First-principles data

According to r²SCAN+U, FeAl(BO3)2 [R-3] has an rms thermal displacement of O atoms parallel to c at 298 K of 0.072 Å and a √⟨u_⊥c²⟩ of O at 298 K of 0.059 Å.
At the r²SCAN level, ScFe2Si2 [Pbcm] shows a root-mean-square displacement of silicon atoms along a at 298 K of 0.064 Å, an rms displacement of Si along the b axis at 298 K of 0.063 Å and an rms thermal displacement of Si atoms parallel to c at 298 K of 0.068 Å.
According to r²SCAN+rVV10, Ag3SbTe4 [Pmn21] has a root-mean-square displacement of silver atoms along a at 298 K of 0.220 Å, an rms displacement of Ag along the b axis at 298 K of 0.222 Å, an rms thermal displacement of Ag atoms parallel to c at 298 K of 0.200 Å, a root-mean-square displacement of antimony atoms along a at 298 K of 0.137 Å, an rms displacement of Sb along the b axis at 298 K of 0.133 Å and an rms thermal displacement of Sb atoms parallel to c at 298 K of 0.126 Å.
According to r²SCAN+U, MgCoO2 [P21/m] has a root-mean-square displacement of oxygen atoms along a at 298 K of 0.068 Å, an rms displacement of O along the b axis at 298 K of 0.068 Å and an rms thermal displacement of O atoms parallel to c at 298 K of 0.068 Å.